Simulation summary

r²SCAN+rVV10 run on free-standing 1H-WS₂ monolayer with one top-face S monovacancy and a single H atom on the sheet (remark: r2SCAN+rVV10 missed the one such barrier measured) finished: transmission transition-state energy referenced to the adsorbed atom on the undefected layer = 0.30 eV